Relaxed structures from a DFT study of an N vacancy near the interface of pseudomorphic Al0.5Ga0.5N on GaN(0001)

They can include metastable forms and reference structures, such as a clean host or a free molecule. Learned potentials proposed many of the starting structures, and made any amorphous part.

A periodic cell (Al40Ga120N159, charge -2, net moment 1 μB), relaxed in r2SCAN:
319
Lattice="12.7344 0 0 0 11.0283 0 0 0 25.6158" pbc="T T T"
N 0.013 1.847 0.714
N 3.192 1.844 0.67
N 6.38 1.841 0.73
N 9.561 1.843 0.677
N 1.602 4.602 0.67
N 4.791 4.605 0.714
N 7.976 4.604 0.689
N 11.16 4.603 0.719
N 0.011 7.357 0.67
N 3.191 7.364 0.727
N 6.383 7.364 0.688
N 9.568 7.361 0.723
N 1.603 10.12 0.715
N 4.783 10.117 0.674
N 7.974 10.118 0.724
N 11.153 10.115 0.672
Ga 1.608 0.931 1.341
Ga 4.778 0.923 1.334
Ga 7.976 0.928 1.349
Ga 11.15 0.922 1.33
Ga 0.02 3.686 1.342
Ga 3.193 3.682 1.325
Ga 6.383 3.687 1.34
Ga 9.562 3.679 1.336
Ga 1.596 6.435 1.332
Ga 4.792 6.443 1.339
Ga 7.968 6.44 1.34
Ga 11.162 6.442 1.344
Ga 0.006 9.193 1.329
Ga 3.198 9.203 1.345
Ga 6.372 9.199 1.337
Ga 9.568 9.2 1.347
N 1.599 0.924 3.295
N 4.778 0.922 3.292
N 7.968 0.924 3.301
N 11.147 0.921 3.288
N 0.008 3.681 3.296
N 3.188 3.679 3.286
N 6.375 3.681 3.296
N 9.557 3.678 3.293
N 1.595 6.435 3.29
N 4.783 6.439 3.296
N 7.964 6.437 3.296
N 11.151 6.438 3.298
N 0.004 9.192 3.287
N 3.191 9.197 3.298
N 6.371 9.196 3.294
N 9.559 9.195 3.299
Ga 0.004 1.841 3.928
Ga 3.189 1.844 3.931
Ga 6.371 1.842 3.929
Ga 9.558 1.842 3.935
Ga 1.599 4.598 3.931
Ga 4.78 4.599 3.926
Ga 7.965 4.599 3.933
Ga 11.148 4.598 3.93
Ga 0.006 7.356 3.933
Ga 3.188 7.355 3.927
Ga 6.372 7.357 3.933
Ga 9.556 7.356 3.933
Ga 1.595 10.113 3.928
Ga 4.78 10.114 3.935
Ga 7.964 10.113 3.933
Ga 11.149 10.113 3.932
N 3.183 1.839 5.886
N 6.366 1.838 5.886
N 9.549 1.839 5.889
N 12.732 1.838 5.885
N 1.591 4.596 5.886
N 4.774 4.596 5.884
N 7.958 4.596 5.889
N 11.14 4.596 5.886
N 3.182 7.352 5.884
N 6.366 7.353 5.889
N 9.549 7.353 5.889
N 12.733 7.353 5.888
N 1.59 10.109 5.884
N 4.775 10.11 5.89
N 7.957 10.109 5.889
N 11.141 10.11 5.887
Ga 1.59 0.919 6.522
Ga 4.774 0.92 6.525
Ga 7.956 0.919 6.527
Ga 11.14 0.919 6.524
Ga 3.183 3.677 6.523
Ga 6.365 3.676 6.524
Ga 9.548 3.676 6.526
Ga 12.732 3.676 6.523
Ga 1.591 6.434 6.523
Ga 4.773 6.433 6.524
Ga 7.957 6.433 6.527
Ga 11.14 6.433 6.525
Ga 3.181 9.19 6.523
Ga 6.366 9.19 6.527
Ga 9.549 9.19 6.527
Ga 12.732 9.191 6.524
N 1.585 0.914 8.479
N 4.77 0.915 8.48
N 7.951 0.915 8.485
N 11.133 0.915 8.479
N 3.177 3.673 8.478
N 6.359 3.673 8.482
N 9.541 3.673 8.482
N 12.725 3.673 8.48
N 1.585 6.431 8.479
N 4.769 6.429 8.481
N 7.951 6.429 8.484
N 11.133 6.43 8.482
N 3.177 9.186 8.48
N 6.362 9.185 8.483
N 9.543 9.187 8.486
N 12.726 9.188 8.478
Ga 3.177 1.835 9.113
Ga 6.359 1.836 9.121
Ga 9.543 1.835 9.119
Ga 12.724 1.833 9.112
Ga 1.584 4.593 9.113
Ga 4.767 4.591 9.119
Ga 7.949 4.592 9.123
Ga 11.13 4.591 9.117
Ga 3.178 7.347 9.119
Ga 6.359 7.347 9.123
Ga 9.54 7.348 9.123
Ga 12.726 7.35 9.114
Ga 1.584 10.103 9.116
Ga 4.77 10.105 9.116
Ga 7.949 10.105 9.123
Ga 11.135 10.106 9.118
N 3.172 1.83 11.066
N 6.353 1.835 11.079
N 9.537 1.834 11.075
N 12.714 1.828 11.067
N 1.577 4.591 11.066
N 4.757 4.587 11.074
N 7.941 4.589 11.079
N 11.119 4.589 11.075
N 3.173 7.344 11.076
N 6.353 7.343 11.079
N 9.532 7.344 11.082
N 12.719 7.349 11.068
N 1.577 10.097 11.072
N 4.766 10.101 11.07
N 7.942 10.101 11.083
N 11.13 10.104 11.074
Ga 1.575 0.91 11.694
Ga 4.764 0.909 11.71
Ga 7.945 0.914 11.711
Ga 11.125 0.912 11.718
Ga 3.166 3.668 11.711
Ga 6.345 3.673 11.722
Ga 9.529 3.67 11.723
Ga 12.715 3.668 11.693
Ga 1.577 6.43 11.708
Ga 4.761 6.419 11.721
Ga 7.941 6.424 11.726
Ga 11.129 6.427 11.707
Ga 3.173 9.183 11.707
Ga 6.351 9.178 11.723
Ga 9.538 9.185 11.71
Ga 12.719 9.183 11.717
N 1.597 0.923 13.639
N 0 3.681 13.638
N 4.738 0.887 13.669
N 7.973 0.929 13.665
N 11.091 0.893 13.685
N 3.122 3.643 13.666
N 6.362 3.691 13.676
N 9.492 3.651 13.69
N 1.545 6.418 13.665
N 4.787 6.425 13.676
N 7.909 6.405 13.693
N 11.156 6.443 13.661
N 3.202 9.2 13.66
N 6.32 9.155 13.691
N 9.566 9.2 13.665
N 12.686 9.165 13.683
Al 3.165 1.819 14.237
Al 1.562 4.59 14.233
Ga 6.349 1.835 14.285
Al 9.531 1.831 14.27
Ga 12.721 1.832 14.271
Ga 4.721 4.566 14.337
Al 7.926 4.585 14.281
Ga 11.124 4.585 14.28
Ga 3.172 7.342 14.282
Al 6.343 7.332 14.281
Ga 9.534 7.343 14.283
Al 12.719 7.344 14.263
Ga 1.579 10.104 14.279
Al 4.761 10.1 14.267
Ga 7.942 10.101 14.284
Al 11.127 10.102 14.267
N 3.133 1.739 16.093
N 1.471 4.604 16.088
N 0.016 1.849 16.231
N 9.5 1.813 16.165
N 6.382 1.851 16.241
N 7.886 4.567 16.174
N 11.137 4.603 16.239
N 6.309 7.308 16.174
N 12.68 7.333 16.157
N 3.202 7.359 16.238
N 9.563 7.363 16.242
N 1.604 10.109 16.238
N 4.735 10.072 16.161
N 7.973 10.118 16.243
N 11.095 10.086 16.162
N 4.712 4.561 16.299
Al 1.591 0.912 16.797
Ga 4.747 0.91 16.781
Al 7.944 0.919 16.807
Ga 11.122 0.913 16.802
Al 6.314 3.676 16.843
Ga 9.51 3.669 16.813
Al 12.721 3.68 16.795
Ga 1.57 6.414 16.777
Al 4.749 6.39 16.842
Ga 7.93 6.418 16.817
Al 11.133 6.428 16.799
Al 3.178 9.18 16.802
Ga 6.343 9.166 16.811
Al 9.542 9.188 16.803
Ga 12.714 9.177 16.804
Ga 2.976 3.563 16.948
N 1.631 0.933 18.697
N 4.737 0.934 18.745
N 7.992 0.944 18.701
N 0.03 3.703 18.695
N 6.416 3.711 18.723
N 1.587 6.392 18.742
N 4.829 6.458 18.723
N 11.183 6.454 18.693
N 3.221 9.211 18.696
N 9.588 9.213 18.697
N 11.11 0.898 18.763
N 9.518 3.662 18.773
N 7.934 6.423 18.778
N 6.333 9.185 18.772
N 12.707 9.158 18.766
Ga 0.014 1.846 19.317
Al 9.546 1.84 19.331
Al 3.19 1.924 19.274
Ga 6.372 1.875 19.337
Al 1.669 4.555 19.265
Al 7.948 4.598 19.346
Ga 11.154 4.6 19.333
Al 0.015 7.33 19.322
Ga 3.22 7.342 19.334
Al 6.361 7.351 19.344
Ga 9.565 7.359 19.334
Ga 1.607 10.113 19.331
Al 4.764 10.128 19.324
Ga 7.966 10.121 19.332
Al 11.145 10.103 19.328
Ga 4.668 4.528 19.46
N 3.15 1.844 21.19
N 9.529 1.825 21.226
N 1.585 4.563 21.184
N 7.96 4.587 21.242
N 12.721 7.329 21.216
N 6.358 7.362 21.24
N 4.749 10.11 21.22
N 11.121 10.091 21.222
N 0.038 1.86 21.284
N 6.415 1.872 21.306
N 11.195 4.621 21.296
N 3.237 7.381 21.302
N 9.601 7.379 21.298
N 1.634 10.134 21.294
N 8.007 10.141 21.296
N 4.902 4.67 21.466
Al 1.61 0.937 21.842
Ga 4.772 0.941 21.845
Al 0.031 3.683 21.842
Ga 3.236 3.706 21.827
Ga 1.611 6.42 21.84
Al 7.976 0.933 21.863
Ga 11.147 0.919 21.855
Al 6.419 3.696 21.906
Ga 9.568 3.68 21.864
Ga 7.965 6.439 21.87
Al 11.166 6.441 21.859
Al 4.817 6.471 21.904
Ga 0.008 9.185 21.853
Al 3.2 9.204 21.858
Ga 6.372 9.21 21.862
Al 9.569 9.2 21.861
N 1.644 0.952 23.743
N 0.058 3.706 23.743
N 4.752 0.913 23.811
N 8.014 0.947 23.759
N 11.124 0.906 23.817
N 3.166 3.666 23.813
N 6.446 3.693 23.798
N 9.541 3.664 23.826
N 1.574 6.417 23.808
N 7.941 6.424 23.832
N 4.828 6.494 23.797
N 11.196 6.462 23.754
N 3.232 9.226 23.755
N 6.348 9.19 23.824
N 9.602 9.219 23.756
N 12.714 9.176 23.814
Ga 6.389 1.843 24.395
Al 9.565 1.844 24.395
Ga 0.022 1.851 24.376
Al 3.194 1.854 24.385
Al 1.612 4.598 24.385
Ga 4.803 4.612 24.363
Al 7.984 4.603 24.41
Ga 11.172 4.605 24.382
Al 0.016 7.355 24.387
Ga 3.198 7.371 24.391
Al 6.384 7.372 24.409
Ga 9.574 7.363 24.388
Ga 1.61 10.126 24.378
Al 4.784 10.123 24.39
Ga 7.981 10.123 24.388
Al 11.155 10.114 24.39

A periodic cell (Al40Ga120N159, charge -1), relaxed in r2SCAN:
319
Lattice="12.7344 0 0 0 11.0283 0 0 0 25.6158" pbc="T T T"
N 0.014 1.842 0.72
N 3.194 1.835 0.678
N 6.383 1.833 0.738
N 9.563 1.835 0.683
N 1.602 4.594 0.676
N 4.791 4.595 0.721
N 7.977 4.595 0.692
N 11.162 4.595 0.72
N 0.013 7.349 0.672
N 3.192 7.352 0.725
N 6.381 7.352 0.69
N 9.568 7.353 0.728
N 1.604 10.109 0.725
N 4.785 10.104 0.685
N 7.974 10.108 0.73
N 11.154 10.107 0.678
Ga 1.608 0.923 1.34
Ga 4.78 0.913 1.334
Ga 11.152 0.915 1.331
Ga 0.02 3.679 1.344
Ga 3.193 3.673 1.326
Ga 6.385 3.679 1.343
Ga 9.563 3.672 1.334
Ga 1.597 6.428 1.332
Ga 4.791 6.434 1.34
Ga 7.968 6.431 1.339
Ga 11.163 6.434 1.341
Ga 0.007 9.184 1.329
Ga 3.198 9.191 1.345
Ga 6.374 9.187 1.338
Ga 9.569 9.193 1.347
Ga 7.979 0.92 1.351
N 1.599 0.921 3.299
N 4.778 0.918 3.296
N 7.968 0.92 3.307
N 11.147 0.918 3.293
N 0.008 3.678 3.301
N 3.187 3.676 3.291
N 6.375 3.678 3.302
N 9.556 3.675 3.296
N 1.594 6.432 3.293
N 4.782 6.435 3.3
N 7.963 6.433 3.299
N 11.15 6.434 3.299
N 0.003 9.189 3.291
N 3.19 9.192 3.302
N 6.371 9.191 3.299
N 9.558 9.192 3.303
Ga 0.005 1.838 3.928
Ga 3.189 1.84 3.93
Ga 6.371 1.838 3.929
Ga 9.558 1.839 3.934
Ga 1.599 4.596 3.931
Ga 4.779 4.595 3.926
Ga 7.965 4.596 3.932
Ga 11.148 4.596 3.929
Ga 0.006 7.353 3.932
Ga 3.188 7.352 3.928
Ga 6.372 7.353 3.933
Ga 9.556 7.352 3.93
Ga 1.595 10.11 3.926
Ga 4.78 10.111 3.934
Ga 7.963 10.109 3.933
Ga 11.149 10.11 3.932
N 3.182 1.84 5.887
N 6.365 1.84 5.888
N 9.549 1.84 5.89
N 12.732 1.84 5.886
N 1.59 4.598 5.888
N 4.773 4.597 5.886
N 7.957 4.598 5.889
N 11.14 4.597 5.887
N 3.182 7.354 5.886
N 6.365 7.355 5.89
N 9.548 7.354 5.888
N 12.732 7.355 5.888
N 1.59 10.111 5.885
N 4.774 10.112 5.891
N 7.957 10.111 5.891
N 11.14 10.111 5.888
Ga 1.59 0.921 6.521
Ga 4.773 0.922 6.525
Ga 7.955 0.921 6.526
Ga 11.14 0.921 6.523
Ga 3.182 3.678 6.522
Ga 6.364 3.678 6.524
Ga 9.547 3.678 6.524
Ga 12.731 3.678 6.522
Ga 1.59 6.436 6.522
Ga 4.772 6.435 6.523
Ga 7.956 6.435 6.525
Ga 11.139 6.436 6.522
Ga 3.181 9.193 6.523
Ga 6.364 9.192 6.527
Ga 9.548 9.192 6.525
Ga 12.732 9.194 6.522
N 1.583 0.922 8.476
N 4.767 0.923 8.479
N 7.948 0.922 8.483
N 11.131 0.922 8.476
N 3.174 3.68 8.475
N 6.356 3.679 8.48
N 9.537 3.679 8.477
N 12.722 3.679 8.477
N 1.583 6.439 8.476
N 4.766 6.436 8.478
N 7.948 6.436 8.48
N 11.131 6.438 8.477
N 3.175 9.196 8.48
N 6.357 9.193 8.482
N 9.54 9.194 8.482
N 12.725 9.197 8.476
Ga 3.175 1.842 9.115
Ga 6.355 1.842 9.123
Ga 9.541 1.842 9.117
Ga 12.724 1.838 9.113
Ga 1.582 4.6 9.111
Ga 4.764 4.598 9.118
Ga 7.946 4.599 9.12
Ga 11.127 4.599 9.112
Ga 3.176 7.357 9.116
Ga 6.356 7.355 9.121
Ga 9.537 7.355 9.12
Ga 12.723 7.36 9.11
Ga 1.582 10.113 9.119
Ga 4.767 10.114 9.121
Ga 7.947 10.112 9.123
Ga 11.133 10.114 9.117
N 3.171 1.844 11.064
N 6.348 1.843 11.079
N 9.535 1.843 11.069
N 12.717 1.835 11.064
N 1.573 4.605 11.06
N 4.755 4.599 11.07
N 7.937 4.601 11.072
N 11.114 4.601 11.064
N 3.172 7.359 11.069
N 6.349 7.356 11.073
N 9.528 7.356 11.075
N 12.715 7.365 11.059
N 1.577 10.114 11.074
N 4.763 10.117 11.074
N 7.939 10.111 11.079
N 11.127 10.116 11.069
Ga 1.58 0.928 11.71
Ga 4.755 0.925 11.726
Ga 7.942 0.924 11.711
Ga 11.124 0.924 11.717
Ga 3.163 3.681 11.713
Ga 6.342 3.683 11.72
Ga 9.526 3.68 11.717
Ga 12.709 3.678 11.684
Ga 1.574 6.449 11.699
Ga 4.758 6.432 11.718
Ga 7.936 6.436 11.723
Ga 11.126 6.44 11.702
Ga 3.17 9.197 11.712
Ga 6.347 9.19 11.726
Ga 9.536 9.196 11.709
Ga 12.718 9.199 11.718
N 12.721 3.692 13.62
N 1.538 6.448 13.646
N 4.721 0.912 13.688
N 7.97 0.939 13.66
N 11.09 0.908 13.679
N 1.609 0.95 13.658
N 3.114 3.67 13.664
N 6.359 3.702 13.668
N 9.487 3.663 13.677
N 4.781 6.442 13.667
N 7.902 6.42 13.685
N 11.152 6.461 13.65
N 3.197 9.218 13.662
N 6.314 9.17 13.69
N 9.563 9.214 13.659
N 12.687 9.19 13.679
Al 1.541 4.619 14.208
Ga 6.348 1.846 14.289
Al 9.529 1.844 14.268
Ga 12.72 1.848 14.275
Al 3.162 1.867 14.288
Ga 4.721 4.584 14.331
Al 7.924 4.598 14.271
Ga 11.116 4.602 14.271
Al 6.335 7.345 14.285
Ga 3.167 7.357 14.284
Ga 9.528 7.357 14.281
Al 12.713 7.367 14.258
Ga 1.58 10.127 14.291
Al 4.755 10.118 14.275
Ga 7.938 10.111 14.286
Al 11.124 10.119 14.268
N 1.411 4.655 16.04
N 12.664 7.371 16.149
N 3.14 1.849 16.173
N 9.501 1.822 16.162
N 0.018 1.865 16.232
N 6.387 1.852 16.238
N 7.888 4.577 16.158
N 11.116 4.624 16.223
N 6.297 7.314 16.18
N 3.197 7.37 16.238
N 9.553 7.375 16.235
N 4.729 10.093 16.164
N 7.969 10.121 16.241
N 11.091 10.104 16.16
N 4.73 4.577 16.282
N 1.614 10.149 16.251
Ga 4.748 0.93 16.806
Al 7.95 0.919 16.81
Ga 11.126 0.927 16.806
Al 1.61 0.96 16.825
Al 6.33 3.676 16.827
Ga 9.505 3.678 16.81
Al 12.695 3.701 16.769
Ga 1.546 6.444 16.77
Ga 7.925 6.422 16.815
Al 11.125 6.447 16.793
Al 3.179 9.193 16.81
Ga 6.337 9.171 16.816
Al 9.542 9.197 16.804
Ga 12.715 9.209 16.808
Al 4.74 6.386 16.851
Ga 2.953 3.732 16.982
N 8.017 0.915 18.702
N 1.702 1.003 18.724
N 6.493 3.668 18.697
N 12.712 3.7 18.668
N 4.791 6.349 18.741
N 1.545 6.438 18.736
N 11.175 6.467 18.689
N 3.228 9.196 18.703
N 9.595 9.209 18.698
N 4.791 0.865 18.762
N 11.13 0.903 18.766
N 9.528 3.653 18.769
N 7.934 6.405 18.774
N 6.336 9.13 18.774
N 12.718 9.197 18.769
Al 1.581 4.582 19.168
Ga 6.403 1.838 19.339
Al 9.561 1.832 19.333
Ga 0.036 1.856 19.322
Al 7.974 4.585 19.347
Ga 11.139 4.609 19.33
Ga 3.207 7.318 19.331
Al 6.339 7.289 19.343
Ga 9.556 7.358 19.334
Al 12.732 7.364 19.323
Ga 1.632 10.143 19.334
Al 4.784 10.084 19.336
Ga 7.966 10.094 19.335
Al 11.147 10.113 19.333
Al 3.331 1.922 19.384
Ga 4.739 4.318 19.432
N 1.611 4.545 21.119
N 9.537 1.814 21.229
N 7.961 4.571 21.244
N 6.354 7.33 21.239
N 12.717 7.324 21.218
N 4.759 10.08 21.233
N 11.123 10.085 21.228
N 3.17 1.795 21.271
N 0.051 1.851 21.289
N 6.427 1.851 21.313
N 11.201 4.614 21.294
N 3.234 7.363 21.299
N 9.598 7.368 21.3
N 1.639 10.122 21.299
N 8.007 10.121 21.301
N 4.882 4.63 21.426
Al 0.047 3.678 21.824
Ga 3.23 3.672 21.842
Ga 1.61 6.401 21.82
Al 1.613 0.914 21.864
Ga 4.797 0.905 21.876
Al 7.986 0.915 21.868
Ga 11.156 0.913 21.858
Al 6.417 3.675 21.904
Ga 9.574 3.668 21.867
Al 4.808 6.437 21.882
Ga 7.966 6.423 21.87
Al 11.165 6.434 21.859
Ga 0.011 9.178 21.855
Al 3.203 9.185 21.862
Ga 6.377 9.178 21.864
Al 9.571 9.189 21.865
N 0.066 3.699 23.734
N 1.64 0.935 23.764
N 4.764 0.894 23.837
N 8.019 0.933 23.767
N 11.128 0.897 23.822
N 3.164 3.655 23.823
N 6.442 3.683 23.798
N 9.544 3.653 23.83
N 1.573 6.4 23.798
N 7.943 6.411 23.835
N 4.828 6.469 23.785
N 11.195 6.452 23.757
N 3.233 9.21 23.762
N 6.352 9.17 23.83
N 9.605 9.208 23.763
N 12.716 9.165 23.82
Ga 0.024 1.845 24.377
Al 3.197 1.836 24.388
Ga 6.396 1.831 24.401
Al 9.569 1.833 24.398
Al 1.613 4.589 24.389
Ga 4.802 4.598 24.369
Al 7.985 4.591 24.409
Ga 11.177 4.595 24.376
Al 0.018 7.343 24.383
Ga 3.199 7.352 24.382
Al 6.382 7.352 24.406
Ga 9.574 7.352 24.388
Ga 1.611 10.11 24.385
Al 4.788 10.102 24.399
Ga 7.982 10.108 24.39
Al 11.158 10.105 24.392

A periodic cell (Al40Ga120N159, charge -1), relaxed in r2SCAN:
319
Lattice="12.7344 0 0 0 11.0283 0 0 0 25.6158" pbc="T T T"
N 3.168 1.831 0.675
N 6.357 1.837 0.72
N 9.535 1.831 0.683
N 12.72 1.83 0.737
N 1.577 4.586 0.676
N 4.763 4.59 0.717
N 7.939 4.587 0.672
N 11.127 4.59 0.733
N 3.177 7.344 0.721
N 6.35 7.343 0.67
N 9.538 7.347 0.728
N 12.719 7.344 0.687
N 1.581 10.099 0.733
N 4.762 10.101 0.682
N 7.947 10.105 0.725
N 11.127 10.101 0.686
Ga 1.586 0.915 1.344
Ga 4.758 0.912 1.325
Ga 7.949 0.918 1.343
Ga 11.122 0.909 1.338
Ga 3.165 3.666 1.326
Ga 6.357 3.675 1.341
Ga 9.528 3.668 1.332
Ga 12.727 3.674 1.344
Ga 1.577 6.422 1.328
Ga 4.769 6.428 1.341
Ga 7.938 6.423 1.327
Ga 11.134 6.431 1.348
Ga 3.179 9.183 1.345
Ga 6.349 9.178 1.329
Ga 9.542 9.188 1.346
Ga 12.716 9.18 1.338
N 1.588 0.917 3.302
N 4.767 0.916 3.29
N 7.953 0.918 3.301
N 11.133 0.915 3.299
N 3.175 3.673 3.291
N 6.362 3.676 3.299
N 9.541 3.673 3.295
N 12.73 3.675 3.303
N 1.584 6.43 3.293
N 4.771 6.431 3.299
N 7.95 6.429 3.291
N 11.138 6.432 3.305
N 3.179 9.188 3.302
N 6.359 9.186 3.292
N 9.546 9.189 3.303
N 12.726 9.187 3.299
Ga 3.179 1.837 3.93
Ga 6.359 1.836 3.926
Ga 9.545 1.837 3.933
Ga 12.728 1.836 3.929
Ga 1.588 4.594 3.931
Ga 4.768 4.592 3.927
Ga 7.953 4.594 3.931
Ga 11.136 4.592 3.929
Ga 3.178 7.349 3.928
Ga 9.543 7.35 3.929
Ga 6.362 7.35 3.931
Ga 12.731 7.35 3.933
Ga 1.586 10.107 3.93
Ga 4.771 10.108 3.929
Ga 7.952 10.107 3.928
Ga 11.137 10.107 3.936
N 0.001 1.84 5.889
N 3.184 1.84 5.888
N 6.367 1.84 5.886
N 9.552 1.84 5.891
N 1.593 4.597 5.889
N 4.776 4.597 5.886
N 7.96 4.597 5.889
N 11.144 4.597 5.888
N 0.001 7.354 5.891
N 3.184 7.354 5.888
N 6.368 7.355 5.888
N 9.552 7.354 5.888
N 1.592 10.112 5.889
N 4.776 10.112 5.887
N 7.96 10.111 5.887
N 11.144 10.111 5.893
Ga 1.593 0.922 6.526
Ga 4.776 0.922 6.522
Ga 7.96 0.921 6.523
Ga 11.145 0.922 6.527
Ga 0.002 3.678 6.525
Ga 3.185 3.678 6.524
Ga 6.368 3.678 6.522
Ga 9.554 3.679 6.524
Ga 1.593 6.435 6.524
Ga 4.776 6.436 6.523
Ga 7.961 6.437 6.522
Ga 11.144 6.435 6.525
Ga 0.003 9.192 6.527
Ga 3.184 9.193 6.524
Ga 6.368 9.194 6.522
Ga 9.552 9.193 6.525
N 1.598 0.926 8.484
N 4.781 0.926 8.476
N 7.967 0.925 8.479
N 11.153 0.925 8.482
N 0.009 3.681 8.483
N 3.191 3.682 8.478
N 6.375 3.681 8.479
N 9.562 3.682 8.478
N 1.599 6.438 8.478
N 4.782 6.441 8.479
N 7.968 6.441 8.475
N 11.152 6.438 8.483
N 0.009 9.196 8.483
N 3.189 9.198 8.482
N 6.373 9.2 8.476
N 9.559 9.197 8.482
Ga 0.009 1.845 9.128
Ga 3.192 1.846 9.119
Ga 6.372 1.841 9.116
Ga 9.561 1.845 9.116
Ga 1.602 4.602 9.119
Ga 4.782 4.602 9.116
Ga 7.971 4.603 9.11
Ga 11.154 4.6 9.123
Ga 0.011 7.358 9.121
Ga 3.187 7.36 9.118
Ga 6.378 7.362 9.11
Ga 9.56 7.358 9.118
Ga 1.598 10.118 9.126
Ga 4.783 10.119 9.118
Ga 7.966 10.116 9.118
Ga 11.153 10.116 9.12
N 0.015 1.848 11.086
N 6.375 1.84 11.069
N 9.568 1.848 11.068
N 3.199 1.852 11.07
N 1.611 4.606 11.069
N 4.79 4.606 11.07
N 7.983 4.608 11.059
N 11.162 4.602 11.079
N 0.02 7.362 11.074
N 3.188 7.364 11.071
N 6.387 7.371 11.059
N 9.566 7.361 11.073
N 1.602 10.123 11.083
N 4.788 10.125 11.071
N 7.971 10.118 11.073
N 11.16 10.12 11.072
Ga 1.613 0.935 11.726
Ga 4.781 0.933 11.729
Ga 7.974 0.931 11.707
Ga 11.156 0.928 11.723
Ga 0.026 3.689 11.724
Ga 3.199 3.687 11.723
Ga 6.391 3.684 11.69
Ga 9.568 3.684 11.715
Ga 1.606 6.436 11.73
Ga 7.972 6.444 11.71
Ga 11.161 6.444 11.711
Ga 4.791 6.455 11.692
Ga 0.013 9.197 11.725
Ga 3.198 9.203 11.712
Ga 6.376 9.206 11.717
Ga 9.566 9.201 11.708
N 6.441 3.699 13.626
N 4.828 6.491 13.628
N 4.75 0.925 13.695
N 11.131 0.91 13.685
N 1.653 0.961 13.68
N 8.009 0.951 13.655
N 0.07 3.709 13.677
N 3.188 3.68 13.677
N 9.55 3.668 13.675
N 1.583 6.415 13.694
N 7.948 6.432 13.67
N 11.197 6.463 13.659
N 3.231 9.226 13.66
N 6.349 9.2 13.678
N 9.6 9.221 13.658
N 12.723 9.179 13.688
Ga 4.826 4.628 14.237
Al 9.569 1.85 14.27
Ga 0.02 1.851 14.295
Al 3.204 1.885 14.318
Ga 6.384 1.854 14.278
Al 1.642 4.596 14.315
Al 7.988 4.609 14.253
Ga 11.172 4.606 14.284
Al 0.026 7.355 14.281
Ga 3.203 7.367 14.281
Al 6.388 7.377 14.255
Ga 9.573 7.364 14.279
Ga 1.612 10.127 14.289
Al 4.786 10.134 14.28
Ga 7.977 10.126 14.281
Al 11.162 10.117 14.274
N 7.979 4.596 16.141
N 4.932 4.691 16.133
N 6.372 7.382 16.143
N 9.531 1.828 16.162
N 0.037 1.859 16.244
N 3.161 1.893 16.224
N 6.407 1.868 16.23
N 1.627 4.557 16.22
N 11.203 4.62 16.231
N 12.729 7.326 16.174
N 3.227 7.382 16.232
N 9.604 7.381 16.233
N 1.633 10.139 16.237
N 4.745 10.12 16.174
N 8.006 10.146 16.234
N 11.125 10.092 16.166
Al 1.606 0.939 16.826
Al 7.968 0.939 16.805
Ga 11.144 0.918 16.82
Ga 4.755 0.957 16.843
Al 0.032 3.679 16.823
Al 6.419 3.703 16.769
Ga 9.571 3.682 16.81
Ga 1.615 6.404 16.845
Ga 7.967 6.445 16.797
Al 11.166 6.437 16.808
Al 4.821 6.476 16.771
Ga 0.009 9.181 16.817
Al 3.194 9.201 16.811
Ga 6.368 9.219 16.812
Al 9.565 9.202 16.804
Ga 3.345 3.78 17.003
N 1.545 0.842 18.703
N 7.969 0.946 18.696
N 6.455 3.696 18.659
N 12.663 3.671 18.701
N 11.166 6.442 18.7
N 4.844 6.526 18.66
N 3.204 9.193 18.703
N 9.573 9.21 18.697
N 11.082 0.879 18.775
N 4.654 0.966 18.798
N 9.498 3.654 18.766
N 1.578 6.306 18.8
N 7.929 6.431 18.757
N 12.685 9.113 18.772
N 6.323 9.214 18.769
Ga 4.734 4.587 19.094
Al 9.524 1.833 19.333
Ga 12.721 1.828 19.345
Ga 6.333 1.862 19.323
Al 7.949 4.603 19.326
Ga 11.108 4.594 19.346
Al 0.006 7.287 19.341
Ga 3.191 7.321 19.325
Al 6.367 7.38 19.325
Ga 9.558 7.36 19.334
Ga 1.573 10.059 19.346
Al 4.733 10.139 19.336
Ga 7.957 10.129 19.336
Al 11.132 10.085 19.336
Al 2.965 1.904 19.395
Al 1.557 4.368 19.392
N 9.492 1.81 21.229
N 4.75 4.585 21.173
N 7.897 4.572 21.22
N 6.318 7.324 21.218
N 12.677 7.315 21.234
N 4.723 10.075 21.229
N 11.089 10.075 21.232
N 0.003 1.839 21.318
N 3.12 1.763 21.29
N 6.375 1.846 21.29
N 1.5 4.574 21.287
N 11.139 4.603 21.314
N 3.195 7.358 21.293
N 9.567 7.364 21.3
N 1.598 10.1 21.313
N 7.975 10.122 21.301
Ga 3.138 3.648 21.82
Al 6.322 3.676 21.811
Al 4.755 6.402 21.811
Al 1.561 0.891 21.891
Ga 4.748 0.896 21.864
Al 7.938 0.918 21.86
Ga 11.107 0.901 21.866
Ga 9.508 3.663 21.864
Al 12.698 3.662 21.89
Ga 1.563 6.418 21.866
Ga 7.932 6.422 21.855
Al 11.128 6.423 21.872
Al 3.172 9.176 21.864
Ga 6.339 9.175 21.856
Al 9.537 9.185 21.866
Ga 12.703 9.164 21.868
N 6.373 3.694 23.727
N 4.796 6.433 23.727
N 1.599 0.921 23.784
N 4.73 0.886 23.832
N 7.974 0.933 23.76
N 11.083 0.886 23.831
N 3.131 3.646 23.81
N 9.49 3.646 23.828
N 0.005 3.682 23.783
N 1.541 6.41 23.834
N 7.908 6.405 23.819
N 11.16 6.445 23.77
N 3.206 9.199 23.764
N 6.316 9.159 23.821
N 9.568 9.202 23.764
N 12.678 9.157 23.833
Al 3.163 1.827 24.383
Ga 6.351 1.841 24.375
Al 9.526 1.827 24.397
Ga 12.714 1.826 24.399
Al 1.573 4.583 24.384
Ga 4.755 4.585 24.371
Al 7.927 4.584 24.381
Ga 11.121 4.589 24.394
Ga 3.179 7.34 24.376
Al 6.343 7.336 24.379
Ga 9.536 7.346 24.388
Al 12.716 7.34 24.402
Ga 1.58 10.093 24.393
Al 4.758 10.098 24.395
Ga 7.944 10.105 24.384
Al 11.121 10.097 24.4
